First-principles data

F6 Ga1 Ta1(110) surface (No. 225), terminated by 2 F, with GaTaF$_2$ beneath, from the bulk band edges by HSE06 => electron affinity 3.1 eV
lithium orthoborate (No. 14), self-trapped hole (STH) by r2SCAN => trapping energy 0.97 eV, level above valence band 2.48 eV, distortion energy 1.51 eV
In6 O12 W1 (No. 148), substitutional N impurity at the O site ($\mathrm{N_{O}}$), Wyckoff site 18f, x = 0.02, y = 0.18, z = 0.88 by HSE06 => transition level above valence band (+3/+2) 1.46 eV, transition level below conduction band (+3/+2) 2.30 eV
Ga1 Mg1 Nd1(11-21) surface (No. 189), MgGa-terminated, with Nd beneath by r2SCAN => work function 3.6 eV
Ba1 F7 Ta1 (No. 205), substitutional Mo impurity at the Ta site ($\mathrm{Mo_{Ta}}$), optimal growth conditions for forming the defect by r2SCAN with HSE06 band edges (remark: Its formation energy is below zero at every Fermi level, so either the crystal takes up this defect in bulk, or a competing phase that would limit it isn't listed) => formation energy with Fermi level at valence band top (charge +1) -4.21 eV, formation energy with Fermi level at valence band top (charge 0) -0.13 eV, formation energy with Fermi level at valence band top (charge -1) 5.21 eV
Ga2 Ge1 Se1 (No. 122), substitutional F impurity at the Se site ($\mathrm{F_{Se}}$) by r2SCAN with HSE06 band edges (remark: further charges may be stable) => zero phonon line (hole capture at charge 0) 0.60 eV, relaxation energy (hole capture at charge 0) 0.07 eV, emission peak if radiative (hole capture at charge 0) 0.54 eV, emission width at 300 K (hole capture at charge 0) 0.14 eV
Ge1 N4 Si1 Zn2 (No. 82), N vacancy ($\mathrm{V_{N}}$) by r2SCAN with HSE06 band edges => unpaired electrons (charge +3) 0.00, unpaired electrons (charge +2) 1, unpaired electrons (charge +1) 0.00, unpaired electrons (charge 0) 1, unpaired electrons (charge -1) 0.00
tin tungstate (No. 52) by r2SCAN => nearest neighbours (W–O) 1.79 Å, nearest neighbours (Sn–O) 2.18 Å
Mg1 Se2 Zn1 (No. 31), Mg antisite on the Zn site ($\mathrm{Mg_{Zn}}$), optimal growth conditions for forming the defect by r2SCAN+rVV10 with HSE06 band edges => formation energy with Fermi level at valence band top (charge 0) 0.04 eV
Co1 O6 Sr3 Zn1(100) surface (No. 15), O-terminated, with Sr beneath, from the bulk band edges by r2SCAN+U => ionization energy 5.4 eV
monoclinic barium magnesium disilicate(001) surface, O-terminated, with Ba and SiO beneath by r2SCAN => filled surface states above valence top 0.92 eV, empty surface states below conduction bottom 0.51 eV, tensile surface stress averaged over directions 0.7 N/m
HZO (No. 7), substitutional Ga impurity at the Hf site next to a substitutional Al impurity at the Zr site ($\mathrm{Ga_{Hf}}$–$\mathrm{Al_{Zr}}$), atomically ordered alloy by HSE06 (remark: some electrons of Al_Zr–Ga_Hf(-4) may be the host's own; the host may rearrange around Al_Zr–Ga_Hf(-4); some electrons of Ga_Hf(-3) may be the host's own; the host may rearrange around Ga_Hf(-3)) => binding energy (positive if they attract) (Al_Zr(-1) + Ga_Hf(-3) → Al_Zr–Ga_Hf(-4)) -0.06 eV
Cd1 Mg3 Te4 (No. 115), substitutional Co impurity at the Mg site ($\mathrm{Co_{Mg}}$), Wyckoff position 2f (0.5, 0.5, 0.25), growth conditions most favorable for the defect by r2SCAN+rVV10 with HSE06 band edges => formation energy with Fermi level at valence band top (charge +2) 0.97 eV, formation energy with Fermi level at valence band top (charge +1) 0.52 eV, formation energy with Fermi level at valence band top (charge 0) 0.57 eV, formation energy with Fermi level at valence band top (charge -1) 2.64 eV
chalcopyrite ZnSiP2 (I-42d), (110) surface, ending in ZnSiP2 over ZnSiP2 by r2SCAN => outer atoms move out from slab middle (Zn) -0.38 Å, outer atoms move out from slab middle (Si) -0.44 Å
wurtzite gallium nitride, substitutional Be impurity at the Ga site next to a substitutional Al impurity at the Ga site ($\mathrm{Be_{Ga}}$–$\mathrm{Al_{Ga}}$) by HSE06 (remark: shallow levels aren't counted) => highest stable charge 0 e, lowest stable charge -1 e
Cd2 Hg1 S3 (No. 36), substitutional F impurity at the S site ($\mathrm{F_{S}}$), 4a site at (0, 0.17, 0.62) by r2SCAN+rVV10 with HSE06 band edges => transition level above valence band (+1/-1) 1.39 eV, transition level below conduction band (+1/-1) 0.23 eV
Fe1 Sb2 Y6(10-10) surface (No. 189), Y-terminated, with Sb and Y beneath by r2SCAN+rVV10 => work function 3.1 eV
Ba2Ge2Te5 (Pna21), F on Te's site, site 4a at 0.08 0.7 0.55 by r2SCAN+rVV10 with HSE06 band edges => zero phonon line (electron capture at charge 0) 1.03 eV, relaxation energy (electron capture at charge 0) 0.88 eV
Ag2FeGeSe4 (Pmn21), (110) surface, ending in Fe over Se, from the bulk band edges by HSE06 => electron affinity 4.5 eV
La$_{0.5}$Y$_{0.5}$ScO$_3$ (No. 62), random-alloy phase by HSE06 => gaps to the conduction edge at other points (near k = (0.05, 0.04, 0.25)) 6.07 eV, gaps to the conduction edge at other points (zone-boundary point k = (0.5, 0, 0.5)) 6.42 eV
Al1 Cu1 Se1 Te1(110) surface (No. 9), Cu-terminated, with Te and Cu beneath, from the bulk band edges by r2SCAN => ionization energy 5.0 eV
columbite-type MgV2O6 (Pbcn), Cl on O's site, site 8d at 0.1 0.4 0.05, in the growth that favours it most by r2SCAN with HSE06 band edges (remark: further charges may be stable) => formation energy with Fermi level in mid gap 1.74 eV
BaCa4Cu2N4 (P4/ncc), (100) surface, ending in half a plane of Ba over CaN by r2SCAN => outer atoms move out from slab middle (Ba) -0.09 Å
C6H11N3 (C2/c), P on N's site, site 8f at 0.1 0.07 0.09, in equilibrium with the phases into which the crystal would decompose by r2SCAN+rVV10 with HSE06 band edges (remark: further charges may be stable) => formation energy with Fermi level in mid gap 1.24 eV